Calculated properties

Formula; Case; Method; Remark; Result
Ge(100)-(2×1), with one H on each dimer atom; "C atom (in C4H10AlO; bonded to 3 H and Al) of the adsorbed product of the step Ge-H* + AlMe2(OiPr) → Ge-AlMe(OiPr)* + CH4, coverage 0.78 per nm²"; PBEsol ΔSCF on r²SCAN+rVV10 geometries; "not checked against measurements; the product may have lower forms"; chemical shift of the carbon 1s binding energy relative to carbon bound to 3 H and Al in dimethylaluminium isopropoxide vapour -1.27 eV
clean Ir(111) surface; "C atom (bonded to 3 H and C; one of 2 alike) of intact adsorbed HNEt2, coverage 0.98 per nm²"; r²SCAN ΔSCF on r²SCAN+rVV10 geometries; not checked against measurements; "core-level C 1s binding-energy shift (relative to C bonded to 3 H and C in gaseous HNEt2, after adding the adsorbate-free surface's work function) -0.52 eV; initial-state part of the C 1s shift (relative to C bonded to 3 H and C in gaseous HNEt2, after adding the adsorbate-free surface's work function) 1.70 eV; final-state (screening) part of the C 1s shift (relative to C bonded to 3 H and C in gaseous HNEt2, after adding the adsorbate-free surface's work function) -2.22 eV"